crystal  space group  system  method  remark  result
Ti₃Mn₈Al  P3m1  -  r2SCAN  -  lattice parameter along the a axis 4.678 Å; c lattice constant 7.724 Å
HfPtPd₂  Cmcm  (001) facet, film thickness 9.2 Å  HSE12s  doubtful  work function Φ 4.8 eV
Mn2Ge  P-62m  (10-10) surface, 22.3 Å film  PBEsol  -  magnetization M 1.9 μB per atom
Sr₄PbSe₅  I4/m  (100) facet, film thickness 4.9 Å  r2SCAN+rVV10  -  IP 4.3 eV
Y₂Fe₃Si  P6₃/mmc  -  r2SCAN  -  DOS near EF (about ±0.4 eV) 0.817 states/eV per atom; spin polarization near EF -63.23 %; maximum spin magnetic moment on a single atom 2.626 μ_B
CrP4  -  (001) film, about 11 Å thick, with As for the outermost P  PBEsol  -  average nearest-neighbor distance 2.234 Å; vertical height h between the lowest and highest atoms 9.353 Å; nearest-neighbour distance from a substitution site to the rest of the slab 2.306 Å
TiWNi₂Si₂  P2₁/m  -  GAM  -  DOS near EF (about ±0.4 eV) 0.614 states/eV per atom
MgCdZnSe3  P63mc  (10-10) surface, 10.8 Å film  PBEsol  -  electron affinity (EA) 4.2 eV
ScRhCoIn  F4̄3m  neutral missing Sc atom (VSc), 32 atoms per supercell, pure elements as reference  PET-OMat-S (machine-learned potential)  -  formation energy E_f 3.7 eV
Ti7Cu3Al4  P4mm  -  PBEsol  -  bulk modulus B0 129 GPa
YNi3Si2  P63/mmc  La substituting for Y, 16.7% La  vdW-DF3-opt1  doubtful: differences from other cells or methods may come from unequal k-meshes, smearings or other settings  DOS near EF (about ±0.4 eV) 0.596 states/eV per atom
Co₅Pt₆Ni  Immm  (001) facet, film thickness 5.6 Å  PBEsol  -  work function Φ 5.3 eV